a-SiO₂ terminated by OSi(CH3)3 (2.1 nm⁻²) and OH (2.1 nm⁻²), C atom (in CO; bonded to O, and to C and Si of the surface) of reacted CO (turned into C2H3O (with CH3 from the slab, on Si)), at a coverage of 0.69/nm²
functional: r2SCAN on r2SCAN+rVV10 geometries
remark: one small patch, and a learned potential made the glass; the surface is metastable, as it has a lower form; other products may be lower
Bader atomic charge q(C) in the electronic ground state: 0.39 e

bare 4H-polytype SiC(112̄0), surface C atom (bonded to H and 3 Si; level with the adsorbate-free surface's top heavy atom) beside reacted acetylacetone (enol) (split into C5H7O2 (on C and Si) and H (on C)), at a coverage of 0.93/nm²
functional: r2SCAN on r2SCAN+rVV10 geometries
remark: other products may be lower
Bader atomic charge q(C) in the electronic ground state: -2.19 e
C Bader charge (core-hole state, incl. hole charge): -2.10 e

Si(100)-(2×1), with one OH and one H on each dimer, and every OH on the same side of the row, C atom (in a molecule with no bond to the surface; bonded to H and 2 N) of intact adsorbed imidazole, coverage 0.85 per nm²
functional: r2SCAN on r2SCAN+rVV10 geometries
remark: the surface is metastable, as it has a lower form
Bader atomic charge q(C) in the electronic ground state: 1.07 e
C Bader charge (core-hole state, incl. hole charge): -0.19 e
Bader electron gain ΔN of the adsorbate in response to core ionization (overestimates the transferred charge): 0.10

hydroxylated (001) face of monoclinic-phase HfO₂ bearing 7.6 bridging OH groups per square nanometer, C atom (bonded to O and 2 C; one of 2 alike) of intact adsorbed acetylacetone (enol), at a coverage of 0.95/nm²
functional: r2SCAN on r2SCAN+rVV10 geometries
remark: at best metastable, as a reacted form is lower; less sure, as electrons probably drifted into a level that the hole pulls down
C Bader charge (core-hole state, incl. hole charge): -0.31 e
Bader electron gain ΔN of the adsorbate in response to core ionization (overestimates the transferred charge): 0.17

bare Ta(110), C atom (bonded to 3 H and Si; one of 2 alike) of intact adsorbed SiMe2(NMe2)2, coverage 0.81 per nm²
functional: r2SCAN on r2SCAN+rVV10 geometries
remark: at best metastable, as a reacted form is lower
Bader atomic charge q(C) in the electronic ground state: -0.76 e
C Bader charge (core-hole state, incl. hole charge): -1.46 e
Bader electron gain ΔN of the adsorbate in response to core ionization (overestimates the transferred charge): 0.46
difference between the highest and lowest initial-state C 1s shifts of like atoms: 0.17 eV

Ru(0001), with a full layer of H in fcc hollows, C atom (in C12H33HfN4, which has no bond to the surface; bonded to 3 H and C; one of 4 alike) of reacted Hf(NEtMe)4 (turned into C12H33HfN4 (with H from the slab, with no bond to the surface)), coverage 0.63 per nm²
functional: r2SCAN on r2SCAN+rVV10 geometries
remark: other products may be lower; the hole is probably overscreened in this small cell
C Bader charge (core-hole state, incl. hole charge): -1.12 e
Bader electron gain ΔN of the adsorbate in response to core ionization (overestimates the transferred charge): 0.25

amorphous Al₂O₃ surface with OH at an areal density of 7.2 nm⁻², C atom (bonded to 3 H and N; one of 10 alike) of intact adsorbed Ta(NMe2)5, at a coverage of 0.45/nm²
functional: r2SCAN on r2SCAN+rVV10 geometries
remark: one small patch, and a learned potential made the glass; the surface is metastable, as it has a lower form; partly dissociated, with a bond stretched by over 18%; at best metastable, as a reacted form is lower; a bond of the surface opens
Bader atomic charge q(C) in the electronic ground state: 0.42 e
C Bader charge (core-hole state, incl. hole charge): -0.72 e
Bader electron gain ΔN of the adsorbate in response to core ionization (overestimates the transferred charge): 0.07
difference between the highest and lowest initial-state C 1s shifts of like atoms: 0.52 eV